{"compound": "Zr2TiPdSi4", "space_group": "Pm", "method": "rMS-RPBEl", "N(E) within ~0.2 eV of EF [states/eV per atom]": 0.507}